DFT results

r2SCAN+rVV10 gives monoclinic Dy2 K3 S6 Sm1 in C2/m an E(VB) − E(VB−1) of 0.00 eV.

DFT-r2SCAN predicts that hexagonal Ba1 H9 Mn1 in P63/mmc has an E(VB) − E(VB−1) of 0.00 eV.

r2SCAN+rVV10 predicts that Ca3As4 in Fdd2 has an E(VB) − E(VB−1) of 0.07 eV.

DFT-r2SCAN gives MnZn2H5 in Imm2 an E(VB) − E(VB−1) of 0.09 eV.